First-principles data

| compound | symmetry | case | functional | remark | result |
|---|---|---|---|---|---|
| Sc2ZnGa | P4/mmm | Si_Ga center, 1 in 8 | LDA | doubtful: it includes the strain energy of another functional's geometry | substitution energy E_sub -0.10 eV |
| nickel titanate | R3c | Cu_Ni center, 1 in 8 | PBEsol+DMFT | not the ground state | largest persistent d-electron local moment in the paramagnet 1.846 μB; largest equal-time local magnetic moment of any d shell 1.892 μB |
| CrMoAs2 (110) surface | Pmc21 | 8.7 Å film | r2SCAN | doubtful | magnetic moment 0.49 μB/atom |
| Nb4Cu3 | Cmmm | Ta_Nb center (15-fold site), 1 in 16 | WC | - | density of states N(E) averaged over approximately E_F ± 0.4 eV 0.901 states/eV per atom |
| BaGaAlS4 | P4/nbm | - | SCAN+rVV10 | - | average volume per atom 25.3 Å^3/atom |
| Au7AgIn6Sn2 | Pmm2 | neutral Au-on-In antisite (site 4 of 4), 32-atom cell, from the pure elements | PET-OMat-S (machine-learned potential) | - | E_f 0.68 eV |
| Ag2Zn3Ga2 | C2/m | (100) surface, 17.3 Å film | HSE06 | doubtful: it includes the strain energy of another functional's geometry | specific surface energy 0.88 J m⁻² |
| LiCa2NSe | P4/mmm | Ge_N center, 1 in 8 | MACE-MPA-0+D3(BJ) (machine-learned potential) | - | substitution energy E_sub 4.49 eV |
| KNbO3 | P4mm | Ca substituting for K, 12.5% Ca | PBEsol | - | lattice parameter along the a axis 3.984 Å; lattice constant c 3.984 Å; doped-site bond distance d_avg, averaged over the 12 nearest neighbours 2.756 Å; relative variation of the volume per atom -1.301 % |
| Mg3PtPd2Zn3 | P-62m | Zn_Pd× center, 27-atom cell | r2SCAN | - | density of states N(E) averaged over approximately E_F ± 0.4 eV 0.333 states/eV per atom |
| GaAl2As3 (100) surface | Cmc21 | 12.0 Å film | HSE06 | - | specific surface energy 0.74 J m⁻² |
| dihafnium silicide | I4/mcm | Ni_Hf center, 25% Ni | mBEEF | - | density of states N(E) averaged over approximately E_F ± 0.4 eV 0.670 states/eV per atom |
| MoGe5N8 | Pmna | far pair | PBEsol+DMFT | - | largest persistent d-electron local moment in the paramagnet 1.595 μB; largest equal-time local magnetic moment of any d shell 2.143 μB |
| Sr2PdGa3 | P-6m2 | (11-20) surface, 8.7 Å film | PBEsol | - | vacuum work function 3.41 eV |
| Zr4TaN4 | I4/m | neutral Ta vacancy, 36-atom cell | r2SCAN+SOC | - | density of states N(E) averaged over approximately E_F ± 0.4 eV 0.304 states/eV per atom |
| MoCrPt14 | P4/mmm | - | PBEsol | - | density of states N(E) averaged over approximately E_F ± 0.4 eV 1.104 states/eV per atom; spin polarization near E_F 15.37 %; maximum atom-resolved spin moment 2.495 μB |
| BaPdZn2 | Cmcm | - | PBEsol | - | formation energy -0.42 eV per atom |
| Ca6NbO8 | Fm-3m | - | TM | - | density of states N(E) averaged over approximately E_F ± 0.4 eV 0.387 states/eV per atom |
| Au3In4Sb2 | P3m1 | V_Au× center (next to 7 In and 1 Sb), 36-atom cell | r2SCAN | - | average displacement of first-nearest-neighbor atoms away from the defect site -0.164 Å; maximum host-atom displacement 0.235 Å |
| TlCdInBr6 | - | (11-20) film, about 10 Å thick | HISS+SOC | - | IP 7.83 eV |
| InGa5Te4S2 | Cm | - | BEEF-vdW | - | harmonic mean of the directional hole effective masses 0.650 m₀ |
| Zr4GeC2S | P-6m2 | (11-20) surface, 8.4 Å film | r2SCAN | - | specific surface energy 2.13 J m⁻² |
| SrAu2In (10-10) surface | P63/mmc | 12.4 Å film | HSE06 | doubtful: it includes the strain energy of another functional's geometry | specific surface energy 0.84 J m⁻² |
| BaMg5Ga2 | Immm | V_Ba× center, 32-atom cell | LDA | - | density of states N(E) averaged over approximately E_F ± 0.4 eV 0.444 states/eV per atom |
| copper vanadium selenide | P-43m | Zn_Cu center, 1 in 12 | LDA | doubtful | net magnetic moment of the simulation cell (spin only) 0.000 μB; maximum atom-resolved spin moment 0.000 μB |
| BaSrPd2P2 (11-20) surface | P-3m1 | 6.2 Å film | PBEsol | - | vacuum work function 3.15 eV |
| CrB-type niobium monoboride (100) surface | - | 6.6 Å film | optB88-vdW | - | density of states N(E) averaged over approximately E_F ± 0.2 eV 0.706 states/eV per atom |
| NaPbIrH6 | F-43m | - | LDA | - | computed largest gap near E_F 1.829 eV; computed HOMO-LUMO energy gap ΔE_HL 1.829 eV |
| GeSbTe3 | P21/m | ultrathin sheet, 2 layers | LDA | - | vacuum work function 5.12 eV |
| Zr3Zn3N | Fd-3m | Hf_Zr center, 1 in 12 | PBEsol | - | density of states N(E) averaged over approximately E_F ± 0.4 eV 0.641 states/eV per atom |
| La4As3Se | P2/c | neutral As-on-Se antisite, 32-atom cell | HSE06 | - | density of states N(E) averaged over approximately E_F ± 0.4 eV 0.209 states/eV per atom |
| CsKMg2SbAs | Imm2 | - | PBEsol | doubtful | relative permittivity ε_r (electronic contribution, averaged over directions) 7.476; long-wavelength index of refraction (isotropic average) 2.734 |